Calculated properties

Formula; Space group; Case; Theory; Result
AlB2-type niobium diboride; P6/mmm; -; PBEsol+DMFT; "largest lasting moment of a d shell in the paramagnet 0.000 μB; largest instantaneous moment of a d shell 1.677 μB"
SnTiS₄; Pnc2; -; PBEsol+DMFT; "largest lasting moment of a d shell in the paramagnet 0.022 μB; largest instantaneous moment of a d shell 1.447 μB"
dimagnesium silicide; Fm3̄m; Ni incorporated on the Mg sublattice, substitution level 1/16; PBEsol+DMFT; "largest lasting moment of a d shell in the paramagnet 0.011 μB; largest instantaneous moment of a d shell 0.511 μB"
α-bismuth iron oxide; -; P incorporated on the Bi sublattice, substitution level 1/8; PBEsol+DMFT; "largest lasting moment of a d shell in the paramagnet 4.700 μB; largest instantaneous moment of a d shell 4.727 μB"
CrCs₄S₄; I4̄2m; -; PBEsol+DMFT; "largest lasting moment of a d shell in the paramagnet 2.069 μB; largest instantaneous moment of a d shell 2.523 μB"
ZnV₂N; P6₃/mmc; -; PBEsol+DMFT; "largest lasting moment of a d shell in the paramagnet 0.194 μB; largest instantaneous moment of a d shell 1.864 μB"
PtNiVSi₃; I2₁2₁2₁; -; PBEsol+DMFT; "largest lasting moment of a d shell in the paramagnet 0.750 μB; largest instantaneous moment of a d shell 2.033 μB; mass enhancement of the quasiparticles 1.503"
CoFe₂; P6̄m2; -; PBEsol+DMFT; "largest lasting moment of a d shell in the paramagnet 0.700 μB; largest instantaneous moment of a d shell 1.954 μB; mass enhancement of the quasiparticles 1.667"
TiZrN; Pmmn; Hf incorporated on the Zr sublattice, Hf doping level: 25%; PBEsol+DMFT; "largest lasting moment of a d shell in the paramagnet 0.083 μB; largest instantaneous moment of a d shell 1.468 μB"
Mn3Fe4Pd3Ni4; P4mm; Cu substituting for Ni (site 4 of 4), 25% Cu; PBEsol+DMFT; "largest lasting moment of a d shell in the paramagnet 3.693 μB; largest instantaneous moment of a d shell 3.815 μB"
Au₂Ni(001); C2/m; film 6.7 angstroms in thickness; PBEsol+DMFT; "largest lasting moment of a d shell in the paramagnet 0.578 μB; largest instantaneous moment of a d shell 1.022 μB; mass enhancement of the quasiparticles 3.519"
VHf₆C₇; C2/m; neutral vacant Hf site (site 3 of 3), 42-site supercell; PBEsol+DMFT; "largest lasting moment of a d shell in the paramagnet 0.095 μB; largest instantaneous moment of a d shell 1.702 μB"
delafossite silver aluminium oxide; R3̄m; Cr incorporated on the Ag sublattice, Cr doping level: 7.69%; PBEsol+DMFT; "largest lasting moment of a d shell in the paramagnet 4.621 μB; largest instantaneous moment of a d shell 4.663 μB"
Fe₃Ta₂La(110); P4/mmm; film 6.4 angstroms in thickness; PBEsol+DMFT; "largest lasting moment of a d shell in the paramagnet 1.179 μB; largest instantaneous moment of a d shell 2.058 μB; mass enhancement of the quasiparticles 2.003"
ZnCu₅O₈; F4̄3m; neutral Zn antisite on the Cu site (6-fold site), 28-site supercell; PBEsol+DMFT; "largest lasting moment of a d shell in the paramagnet 1.346 μB; largest instantaneous moment of a d shell 1.580 μB"
Ni₃CoY₂Si₂Ge₂; I2₁2₁2₁; -; PBEsol+DMFT; "largest lasting moment of a d shell in the paramagnet 0.412 μB; largest instantaneous moment of a d shell 1.447 μB; mass enhancement of the quasiparticles 1.376"